First-principles data

Within r2SCAN meta-GGA, KLaO (space group P4/nmm, #129) is found to have a mean surface energy of the equilibrium shape of 0.25 J/m², a share of the equilibrium shape on its main form of face of 49 %, a flatness of the equilibrium shape of 2.69, an elongation of the equilibrium shape of 1 and a formation energy of a 5 nm particle of -1.904 eV per atom. Sn2SbTe (space group R3m, #160) was studied in r2SCAN+rVV10, where its net magnetic moment equals 0.00 μB/atom. Within r2SCAN meta-GGA, La5Sn3 (space group P63/mcm, #193) is found to have a net magnetic moment of 0.36 μB/atom. Hf2Ta4Rh5Ir2Sb7(100) (space group C2, #5) was studied in r2SCAN meta-GGA, where its surface energy equals 1.71 J/m2. Re3C2 (space group P63/mmc, #194) was studied in r2SCAN meta-GGA, where its bulk modulus equals 429 GPa. Within r2SCAN meta-GGA, Sr3CdO4 (space group I-43m, #217) is found to have a bulk modulus of 102 GPa. Within r2SCAN meta-GGA, a dilute O solute in trichromium dicarbide (space group Pnma, #62) is found to have a heat of solution of O on C's site of -1.93 eV, a heat of solution of O on C's site at saturation of 2.13 eV and a change of volume by one atom of O on C's site of 4.1 Å³. Within r2SCAN meta-GGA, BaAl3Si (space group P4/mmm, #123) is found to have a net magnetic moment of 0.00 μB/atom. NaTi7N8 (space group Fm-3m, #225) was studied in r2SCAN meta-GGA, where its bulk modulus equals 269 GPa. LaHf2TaC2N2 (space group R-3m) was studied in r2SCAN meta-GGA, where its density equals 11.69 g/cm³, its cohesive energy equals 7.51 eV/atom and its states at Fermi level equals 0.27 per eV per atom. Within r2SCAN meta-GGA, Na2Ti2Ge2O (space group I4/mmm, #139) is found to have a net magnetic moment of 0.00 μB/atom. RbHgI3 (space group P4/mmm, #123) was studied in r2SCAN meta-GGA, where its electronic permittivity by r2SCAN equals 5.61. CaGdGaHfO6(010) (space group Pc, #7) (against: GaN) was studied in r2SCAN meta-GGA, where its semilocal ionisation energy equals 6.91 eV and its semilocal electron affinity equals 2.09 eV. Within r2SCAN meta-GGA, SmCoGe2 (space group Cmcm, #63) is found to have a density of 8.18 g/cm³, an energy above competing phases of -12 meV/atom and a states at Fermi level of 0.44 per eV per atom. OsPTe (space group P21/c, #14) was studied in r2SCAN meta-GGA, where its net magnetic moment equals 0.00 μB/atom. Ba3TiO5 (space group I4/mcm) was studied in DFT (PBEsol), where its net magnetic moment equals 0.00 μB/atom. Within r2SCAN meta-GGA, Zr2BeB3 (space group R-3, #148) is found to have a formation energy of -0.86 eV/atom. Within RPBE, wurtzite gallium(III) arsenide (remark: +0.97 eV on another face) is found to have an adsorption energy of H by RPBE of 0.76 eV. Within the study of a defect in DD-RSH-CAM (with r2SCAN+rVV10's lattice and size correction), the point defect H_i in bismuth indate (space group Pnma, #62) is found to have an interstitial hydrogen's donor level below the conduction-band bottom, by DD-RSH-CAM of 0.99 eV, a defect's acceptor level by DD-RSH-CAM, above the valence-band top of 3.23 eV, a defect's deepest level by DD-RSH-CAM, from the nearer band edge of 0.99 eV and a formation energy of interstitial H⁺ at the valence-band top, from H2 gas, by DD-RSH-CAM of -1.94 eV. Within r2SCAN meta-GGA, MgHf4O9 (space group I-4) is found to have a net magnetic moment of 0.00 μB/atom. LaReOsSi2 (space group I-4m2) was studied in r2SCAN meta-GGA, where its bulk modulus equals 133 GPa. Within r2SCAN meta-GGA, Sc2Zr3Pb2B8(0001) (space group P-6m2, #187) is found to have a surface energy of 0.42 J/m2. Tl2Sn2S5 (space group C2/c, #15) was studied in the study of doping limits (r2SCAN+rVV10, against HSE06's band edges), where its n-type doping limit below the conduction-band bottom equals 0.20 eV, its p-type doping limit above the valence-band top equals 0.31 eV and its higher doping limit equals 0.31 eV. Within PBE0, Tl11CuPa4F32 (space group Pm, #6) is found to have a computed band gap of 4.02 eV. Within HSE06 hybrid DFT, La2AlO3N (space group I4mm, #107) is found to have a computed least direct gap of 2.20 eV and a computed band gap with spin-orbit coupling of 2.13 eV. The (0001) surface of NdPa4O10 (space group R-3m) was studied in r2SCAN meta-GGA, where its surface energy equals 0.95 J/m2. Within r2SCAN meta-GGA, PdAlF7 (space group C2221, #20) is found to have a density of 4.38 g/cm³, an energy above competing phases of 64 meV/atom and a cohesive energy of 3.95 eV/atom. Within HSE06+D3, Ba2GaAs2F (space group Ibam, #72) is found to have a net magnetic moment of 0.00 μB/atom. Within r2SCAN meta-GGA, Ru3Ta7O20 (space group Cmmm, #65) is found to have a volume of 11.5 Å³/atom. InNb4Te4Se4 (space group R3m, #160) was studied in r2SCAN+rVV10 (remark: the magnetic order is undecided), where its largest atomic moment equals 0.30 μB and its magnetisation equals 0.03 T. Within r2SCAN meta-GGA, YBi3O6 (space group Fmm2, #42) is found to have a net magnetic moment of 0.00 μB/atom. Within r2SCAN meta-GGA, LiAl2VN4 (space group I-42m, #121) is found to have a shear modulus of 90 GPa and a Young's modulus of 228 GPa.